Simulation summary

Cu (fcc) sigma-7 (321)[-111] symmetric tilt grain boundary with In solute, 0.96 nm² per solute atom by RPBE (remark: only its sign in r2SCAN was checked against measurements) -> Rice-Wang change in the work of separation per solute atom (negative if embrittling) (solute left where the cleavage finds it) -0.32 eV
Sb atom replacing Si at the coincident-lattice interface between tetragonal MoSi2(110) and the N-terminated (000-1) face of wurtzite AlN, 1 solute per 0.71 nm², 4:9 surface unit cell match, twist angle 0.1°, AlN strain -2.8% and -3.1% by r2SCAN (remark: this method missed its lab check; an idealized interface, with no sites tried inside the AlN; may depend strongly on the coverage; the conductor would break within itself first; the fracture surfaces are metastable; includes a transfer of charge that parted faces wouldn't have) -> Rice-Wang change in the work of separation per solute atom (negative if embrittling) (solute on the AlN fracture surface) -4.08 eV, change in the work of separation per area (solute on the AlN fracture surface) -0.92 J/m²
N-doped Rh(111)/bcc Ta(110) coincidence interface, solute coverage 1 atom per 0.75 nm², 6:5 coincidence cell, 19.5° rotation, Ta strained -0.4% and -2.4% by RPBE (remark: the same calculation in r2SCAN missed its lab check; an idealized interface, with no sites tried inside the Ta; the conductor would break within itself first) -> Rice-Wang change in the work of separation per solute atom (negative if embrittling) (solute on the Rh fracture surface) 1.31 eV
Ru solute at the CSL-matched Mo(110)‖Ti(0001) interface, solute coverage 1 atom per 1.05 nm², 15:14 coincidence cell, 0.4° rotation, Ti strained 1.4% and -0.6% by r2SCAN (remark: this method missed its lab check; an idealized interface, with no sites tried inside the Ti; the partner has distorted; may depend strongly on the coverage; a lower, rearranged form isn't counted; the host has moments that may be an artifact) -> Rice-Wang change in the work of separation per solute atom (negative if embrittling) (solute on the Mo fracture surface) 1.90 eV, change in the work of separation per area (solute on the Mo fracture surface) 0.29 J/m²
F_i at the Σ3 (111)[1-10] STGB in CsCl-type IrAl, 0.62 nm² per solute atom by RPBE (remark: not checked against measurements; the fracture surfaces are metastable) -> Rice-Wang change in the work of separation per solute atom (negative if embrittling) (solute at its most stable site on either fracture surface) -2.23 eV
Ti substituting for Ru at the coincidence interface of RuAl(110) with N-terminated TiN(111), 1 solute per 1.64 nm², 13:21 surface unit cell match, twist angle 11.3°, TiN strain 1.7% and -1.2% by RPBE (remark: the same calculation in r2SCAN missed its lab check; an idealized interface, with no sites tried inside the TiN) -> Rice-Wang change in the work of separation per solute atom (negative if embrittling) (solute on the TiN fracture surface) -0.70 eV
Mn segregated at the Σ3 (111)[1-10] symmetric tilt grain boundary in fcc Ir, 0.77 nm² per solute atom by PBEsol (remark: only its sign in r2SCAN was checked against measurements) -> Rice-Wang change in the work of separation per solute atom (negative if embrittling) (solute at its most stable site on either fracture surface) -0.13 eV
Cu at the Mo(110)/TaN(0001) coincidence interface with N-terminated WC-type TaN, 1 solute per 1.05 nm², 15:14 surface unit cell match, twist angle 0.4°, TaN strain 1.4% and -0.7% by RPBE (remark: the same calculation in r2SCAN missed its lab check; an idealized interface, with no sites tried inside the TaN; the fracture surfaces are metastable) -> Rice-Wang change in the work of separation per solute atom (negative if embrittling) (solute on the Mo fracture surface) -1.02 eV
Ti solute at the CSL-matched Cu(111)‖W(110) interface, solute coverage 1 atom per 1.11 nm², 10:8 coincidence cell, 5.3° rotation, W strained -0.3% and -2.3% by r2SCAN (remark: this method missed its lab check; an idealized interface, with no sites tried inside the W; the conductor would break within itself first) -> Rice-Wang change in the work of separation per solute atom (negative if embrittling) (solute on the W fracture surface) 0.24 eV, change in the work of separation per area (solute on the W fracture surface) 0.03 J/m²
hydrogen incorporated interstitially at the coincidence phase boundary between (001)-oriented TiSi2 in the C54 structure and N-terminated, (111)-oriented TiN, one solute in every 1.38 nm², 7:19 surface cells coincident, 4.2° twist, TiN lattice strained by -3.1% and -3.6%, axes ordered from a (shortest) to c (longest) by PBEsol (remark: the same calculation in r2SCAN missed its lab check; an idealized interface, with no sites tried inside the TiN; the fracture surfaces are metastable; the conductor would break within itself first) -> Rice-Wang change in the work of separation per solute atom (negative if embrittling) (solute on the TiN fracture surface) -1.70 eV
Cl substituting for Ni at the coincidence interface of Si-terminated NiSi2(111) with O-terminated α-quartz SiO2(0001), 1 solute per 0.88 nm², 7:4 surface unit cell match, twist angle 19.1°, SiO2 strain 2.4% and 2.4% by r2SCAN (remark: this method missed its lab check; an idealized interface, with no sites tried inside the SiO2; the partner has distorted; a lower, rearranged form isn't counted; the conductor would break within itself first; the bare oxygen-rich face may have a lower form) -> Rice-Wang change in the work of separation per solute atom (negative if embrittling) (solute on the NiSi2 fracture surface) -1.25 eV, change in the work of separation per area (solute on the NiSi2 fracture surface) -0.23 J/m²
Co on an Al site at the Σ9 (221)[1-10] symmetric tilt grain boundary of CsCl-structured RuAl, 0.80 nm² per solute atom by RPBE (remark: not checked against measurements; the fracture surfaces are metastable) -> Rice-Wang change in the work of separation per solute atom (negative if embrittling) (solute at its most stable site on either fracture surface) 0.15 eV
Ti_Cu at the θ-CuAl2(001)/TiN(001) CSL interface with Al termination of the θ-CuAl2, 1 solute per 0.72 nm², 1:4 surface unit cell match, twist angle 0°, TiN strain 0.3% and 0.3% by r2SCAN (remark: this method missed its lab check; an idealized interface, with no sites tried inside the TiN; may depend strongly on the coverage) -> Rice-Wang change in the work of separation per solute atom (negative if embrittling) (solute on the CuAl2 fracture surface) 0.07 eV, change in the work of separation per area (solute on the CuAl2 fracture surface) 0.02 J/m²
Bi at the Cu(111)/Ta-terminated rock-salt TaN(111) coincidence interface, 1 solute per 0.72 nm², 13:9 surface unit cell match, twist angle 13.9°, TaN strain -2.3% and -2.3% by r2SCAN (remark: this method missed its lab check; an idealized interface, with no sites tried inside the TaN; the partner has distorted; the conductor would break within itself first) -> Rice-Wang change in the work of separation per solute atom (negative if embrittling) (solute on the TaN fracture surface) -3.69 eV, change in the work of separation per area (solute on the TaN fracture surface) -0.82 J/m²
B at the Cu(111)/TiN(111) coincidence interface with Ti-terminated TiN, 1 solute per 0.66 nm², 4:3 surface unit cell match, twist angle 30°, TiN strain -2.4% and -2.4% by r2SCAN (remark: this method missed its lab check; an idealized interface, with no sites tried inside the TiN; the conductor would break within itself first) -> Rice-Wang change in the work of separation per solute atom (negative if embrittling) (solute on the Cu fracture surface) 1.02 eV, change in the work of separation per area (solute on the Cu fracture surface) 0.25 J/m²
In at the Rh/β-Si3N4 coincidence phase boundary, (111) plane of Rh against (0001) plane of β-Si3N4, 1 solute per 1.56 nm², 25:3 surface unit cell match, twist angle 30°, Si3N4 strain 2% and 2% by PBEsol (remark: the same calculation in r2SCAN missed its lab check; an idealized interface, with no sites tried inside the Si3N4; the fracture surfaces are metastable; includes a transfer of charge that parted faces wouldn't have) -> Rice-Wang change in the work of separation per solute atom (negative if embrittling) (solute on the Si3N4 fracture surface) 0.85 eV
V at the coincidence interface of Mo(001) with TiN(001), one solute atom per 0.79 nm², matched at 8:9 surface cells, rotated by 45°, TiN strained by -0.7% and -0.7% by r2SCAN (remark: this method missed its lab check; an idealized interface, with no sites tried inside the TiN) -> Rice-Wang change in the work of separation per solute atom (negative if embrittling) (solute on the Mo fracture surface) 0.15 eV, change in the work of separation per area (solute on the Mo fracture surface) 0.03 J/m²
nickel at the Σ9 (221)[1-10] symmetric tilt grain boundary in bcc molybdenum, 0.89 nm² per solute atom by PBEsol (remark: only its sign in r2SCAN was checked against measurements) -> Rice-Wang change in the work of separation per solute atom (negative if embrittling) (solute at its most stable site on either fracture surface) 0.43 eV
W at the Ir(111)/TiN(111) coincidence interface with N-terminated TiN, 1 solute per 1.02 nm², 16:13 surface unit cell match, twist angle 13.9°, TiN strain 0.8% and 0.8% by r2SCAN (remark: this method missed its lab check; an idealized interface, with no sites tried inside the TiN) -> Rice-Wang change in the work of separation per solute atom (negative if embrittling) (solute on the Ir fracture surface) -0.21 eV, change in the work of separation per area (solute on the Ir fracture surface) -0.03 J/m²
Sn segregated at the Σ3 (111)[1-10] symmetric tilt grain boundary in fcc Rh, 0.75 nm² per solute atom by r2SCAN (remark: only its sign was checked against measurements; the host has moments that may be an artifact) -> Rice-Wang change in the work of separation per solute atom (negative if embrittling) (solute at its most stable site on either fracture surface) -1.30 eV, change in the work of separation per area (solute at its most stable site on either fracture surface) -0.28 J/m²
Al-site Mn at the commensurate IrAl(110)/TaN(0001) heterointerface, with TaN in the WC structure type and Ta-terminated, 1 solute per 1.14 nm², 9:16 surface unit cell match, twist angle 5.9°, TaN strain -0.4% and -4.2% by r2SCAN (remark: this method missed its lab check; an idealized interface, with no sites tried inside the TaN; the host has moments that may be an artifact; the conductor would break within itself first) -> Rice-Wang change in the work of separation per solute atom (negative if embrittling) (solute on the IrAl fracture surface) 0.30 eV, change in the work of separation per area (solute on the IrAl fracture surface) 0.04 J/m²
P substituting for Ni at the coincidence interface of Pnma NiSi(010) with two sheets of graphene, 1 solute atom/1.13 nm², supercell matching 4:21 surface cells, rotation θ = 12.6°, ε(graphene) = 2.4%, 1% by rev-vdW-DF2 (remark: the same calculation in r2SCAN missed its lab check; an idealized interface, with no sites tried inside the graphene) -> Rice-Wang change in the work of separation per solute atom (negative if embrittling) (solute on the NiSi fracture surface) -0.70 eV
Ti substituting for Ni at the coincidence interface of NiAl(110) with Ta-terminated WC-type TaN(0001), one solute atom per 1.51 nm², matched at 13:20 surface cells, rotated by 16.1°, TaN strained by 1.5% and -0.6% by PBEsol (remark: the same calculation in r2SCAN missed its lab check; an idealized interface, with no sites tried inside the TaN; the conductor would break within itself first) -> Rice-Wang change in the work of separation per solute atom (negative if embrittling) (solute on the TaN fracture surface) 0.38 eV
Zr segregated at the Σ3 (112)[1-10] symmetric tilt grain boundary in fcc Al, 0.78 nm² per solute atom by PBEsol (remark: only its sign in r2SCAN was checked against measurements; may depend on the cell's size) -> Rice-Wang change in the work of separation per solute atom (negative if embrittling) (solute at its most stable site on either fracture surface) 0.76 eV
Si-terminated CoSi2(111)/Ta-terminated TaN(0001) (WC type) coincidence interface with Mn on the Co site, 1 solute per 0.86 nm², 7:12 surface unit cell match, twist angle 10.9°, TaN strain -2.2% and -2.2% by PBEsol (remark: the same calculation in r2SCAN missed its lab check; an idealized interface, with no sites tried inside the TaN; the conductor would break within itself first) -> Rice-Wang change in the work of separation per solute atom (negative if embrittling) (solute on the TaN fracture surface) 2.13 eV
Ru substituting for Al at the coincidence interface of Al3Sc(111) with Ti(0001), one solute atom per 0.87 nm², matched at 1:4 surface cells, rotated by 0°, Ti strained by -1.6% and -1.6% by PBEsol (remark: the same calculation in r2SCAN missed its lab check; an idealized interface, with no sites tried inside the Ti; the conductor would break within itself first) -> Rice-Wang change in the work of separation per solute atom (negative if embrittling) (solute on the Al3Sc fracture surface) 0.17 eV
H segregated to the coincidence interface between W(001) and TiN(001), 1 solute per 0.80 nm², 8:9 surface unit cell match, twist angle 45°, TiN strain -0.2% and -0.2% by r2SCAN (remark: this method missed its lab check; an idealized interface, with no sites tried inside the TiN) -> Rice-Wang change in the work of separation per solute atom (negative if embrittling) (solute on the W fracture surface) -0.74 eV, change in the work of separation per area (solute on the W fracture surface) -0.15 J/m²
Rh-doped Cu(111)/bcc Ta(110) coincidence interface, solute coverage 1 atom per 0.78 nm², 14:10 coincidence cell, 10.2° rotation, Ta strained 3.1% and -2.7% by r2SCAN (remark: this method missed its lab check; an idealized interface, with no sites tried inside the Ta; the conductor would break within itself first) -> Rice-Wang change in the work of separation per solute atom (negative if embrittling) (solute on the Cu fracture surface) 0.96 eV, change in the work of separation per area (solute on the Cu fracture surface) 0.20 J/m²
Ta at the coincidence-site interface formed by Rh(111) and wurtzite-type AlN(000-1) with N termination, 1 solute per 0.75 nm², 4:3 surface unit cell match, twist angle 30°, AlN strain -0.1% and -0.1% by RPBE (remark: the same calculation in r2SCAN missed its lab check; an idealized interface, with no sites tried inside the AlN) -> Rice-Wang change in the work of separation per solute atom (negative if embrittling) (solute on the Rh fracture surface) 0.19 eV
CoSi2(111) (Si-terminated)/3C-SiC(111) (Si-terminated) CSL interface with Ru in place of Co, 1 solute per 1.10 nm², 9:13 surface unit cell match, twist angle 13.9°, SiC strain 1.5% and 1.5% by r2SCAN (remark: this method missed its lab check; an idealized interface, with no sites tried inside the SiC; includes a transfer of charge that parted faces wouldn't have) -> Rice-Wang change in the work of separation per solute atom (negative if embrittling) (solute on the SiC fracture surface) 1.74 eV, change in the work of separation per area (solute on the SiC fracture surface) 0.25 J/m²
C in place of Si at the MoSi2(110) (tetragonal) / TaN(0001) (WC-type, Ta-terminated) coincidence interface, 1 solute per 0.71 nm², 4:9 surface unit cell match, twist angle 0.1°, TaN strain 2.8% and 2.5% by RPBE (remark: the same calculation in r2SCAN missed its lab check; an idealized interface, with no sites tried inside the TaN; the conductor would break within itself first) -> Rice-Wang change in the work of separation per solute atom (negative if embrittling) (solute on the MoSi2 fracture surface) 0.84 eV
O at the Σ9 (221)[1-10] symmetric tilt grain boundary in bcc W, one solute atom per 0.90 nm² by r2SCAN (remark: only its sign was checked against measurements) -> Rice-Wang change in the work of separation per solute atom (negative if embrittling) (solute left where the cleavage finds it) -1.51 eV, change in the work of separation per area (solute left where the cleavage finds it) -0.27 J/m²